First-principles data

We ran DFT (PBE) on a freestanding sheet of germanium monosulfide and found that its IP is 5.12 eV.
When a freestanding sheet of Sn3Se5S (under an in-plane biaxial strain of +2%) is calculated with r2SCAN+rVV10 (remark: doubtful), the IP is 6.52 eV.
We ran DFT (PBE) on a freestanding sheet of WMoS4 (lattice parameters set to WMoSe4 values) and found that its IP is 5.58 eV.
We ran hybrid DFT (HSE06) on a freestanding sheet of W2Se3S (under an in-plane biaxial strain of +2%) (remark: doubtful) and found that its IP is 5.84 eV.
We ran DFT (PBEsol) on a freestanding sheet of mercuric bromide and found that its IP is 6.95 eV.
When a sheet of InGaS2 (on the lattice of InGaSe2) is calculated with DFT (PBEsol) (remark: doubtful), the IP is 6.10 eV.
We ran PBE+D3(BJ) on a freestanding sheet of BeSiCTe (remark: doubtful) and found that its IP is 4.50 eV.
We ran DFT (PBE) on a sheet of SnPt3S2Se6 (+0.8% uniaxial strain along a shortest lattice vector) and found that its IP is 5.51 eV.